- freestanding (110)-oriented film of rocksalt GaN (Fm-3m, 9 cation layers thick), zero adsorbate coverage: one-shot HSE06 on r2SCAN+rVV10 orbitals and geometries (remark: not checked against measurements) ΔE_parent−wz with bulk wurtzite (P63mc) as reference 971.7 meV per cation